First-principles data

| compound | space group | theory | result |
|---|---|---|---|
| Ba2YAgO4 | P4/mmm | r²SCAN | mass per unit volume 5.51 g/cm³; energy relative to competing phases 64 meV per atom; E_coh 5.41 eV/atom |
| MnCo | Pm-3m, no. 221 | r²SCAN | mass per unit volume 8.25 g/cm³; energy relative to competing phases 71 meV per atom; E_coh 4.10 eV/atom; N(EF) 0.74 per eV per atom |
| MgCdSn2As4 | I-4, no. 82 | r²SCAN+rVV10 | mass per unit volume 5.06 g/cm³; energy relative to competing phases 0 meV per atom; E_coh 3.08 eV/atom |
| CdGa4As4S | R3m | r²SCAN | mass per unit volume 5.17 g/cm³; energy relative to competing phases 7 meV per atom; E_coh 3.20 eV/atom |